First-principles data

With DFT-r2SCAN, we obtain for InB3P4 (Cm) an energy of formation of -0.1 eV per atom.

Calculations on AsSCl (P2_1/m) with vdW-DF3-opt1 yield an energy of formation of -0.5 eV per atom.

Calculations on aluminum antimonate (Cmmm) with DFT-r2SCAN yield an energy of formation of -2.4 eV per atom.

Calculations on ordered Ba0.5Sr0.5 (P-3m1) with PET-OMat-S (machine-learned potential) yield an energy of formation of 0.0 eV per atom.

Calculations on Sr2IrH5 (I4mm) with RPA@r²SCAN yield an energy of formation of -0.6 eV per atom.

With DFT-PBEsol, we obtain for CaPbSSe (R3m) an energy of formation of -1.3 eV per atom.

Calculations on SrCaSnO4 (Pmc2_1) with PBEsol+D3 yield an energy of formation of -2.7 eV per atom.

With DFT-HSE06, we obtain for BePbZn2S4 (I-42m) an energy of formation of -0.8 eV per atom.

With optPBE-vdW, we obtain for LaYAl2 (Amm2) an energy of formation of -0.4 eV per atom.

Calculations on ordered CdSn0.5Ge0.5N2 (I-4) with WC yield an energy of formation of 0.1 eV per atom.

With DFT-HSE06, we obtain for Al2In3P4Sb (R3m) an energy of formation of -0.4 eV per atom.

Calculations on LiNbO3-type ZnGeO3 (R3c) with DFT-HSE06 (remark: doubtful: it includes the strain energy of another functional's geometry) yield an energy of formation of -1.6 eV per atom.

Calculations on ZrPtGe (P-62m) with LAK (remark: doubtful: it includes the strain energy of another functional's geometry) yield an energy of formation of -1.0 eV per atom.

Calculations on YGe2 (I4/mmm) with RPA@r²SCAN (remark: doubtful: it includes the strain energy of another functional's geometry) yield an energy of formation of -0.4 eV per atom.

With DFT-PBEsol, we obtain for TiNb2Al (P4_2/mmc) an energy of formation of -0.2 eV per atom.

With RPA@r²SCAN, we obtain for W2V4C5Si (P3m1) an energy of formation of -0.1 eV per atom.

Calculations on Cs2BaMnBr6 (P-3m1) with DFT-HSE06 yield an energy of formation of -1.9 eV per atom.

Calculations on Cs2MgI3Br (Immm) with DFT-r2SCAN yield an energy of formation of -1.8 eV per atom.

Experiment gives AuZn3 (Pm-3n) a formation enthalpy of -93.8 kJ/mol (298 K). Calculations on AuZn3 (Pm-3m) with RPA@PBEsol (remark: doubtful: it includes the strain energy of another functional's geometry) yield an energy of formation of -0.2 eV per atom.

With PET-OMat-S (machine-learned potential), we obtain for Nb3VSn2 (Amm2) an energy of formation of -0.1 eV per atom.

Calculations on Ba3In2As2P2 (C2) with DFT (LDA) (remark: doubtful: it includes the strain energy of another functional's geometry) yield an energy of formation of -0.8 eV per atom.

With r²SCAN+rVV10, we obtain for ordered SnSe0.6Te0.4 (C2/m) an energy of formation of -0.4 eV per atom.

Calculations on PbSnSeTe (P2/m) with DFT-r2SCAN yield an energy of formation of -0.5 eV per atom.

Calculations on Zn2C3 (C2/m) with RPA@r²SCAN yield an energy of formation of 0.6 eV per atom.

With PET-OMAD-S (machine-learned potential), we obtain for zinc aluminum selenide (P-42m) an energy of formation of -0.8 eV per atom.

With DFT (LDA), we obtain for In7P6Sb (R3m) (remark: doubtful: it includes the strain energy of another functional's geometry) an energy of formation of -0.2 eV per atom.

With OFR2, we obtain for Sr2AlIn3 (Cm) (remark: doubtful: it includes the strain energy of another functional's geometry) an energy of formation of -0.5 eV per atom.

Calculations on MgRuTe (F-43m) with DFT (LDA) yield an energy of formation of -0.1 eV per atom.

With DFT-r2SCAN, we obtain for Sc2TaC2 (C2/c) an energy of formation of -0.8 eV per atom.

Calculations on BaSrZn (P4/mmm) with DFT-r2SCAN yield an energy of formation of -0.1 eV per atom.

With SevenNet-l3i5 (machine-learned potential), we obtain for AgTlSnCl6 (P312) an energy of formation of -0.9 eV per atom.

Calculations on ZnHg6Te7 (R3m) with r²SCAN+D4 (remark: doubtful: it includes the strain energy of another functional's geometry) yield an energy of formation of -0.2 eV per atom.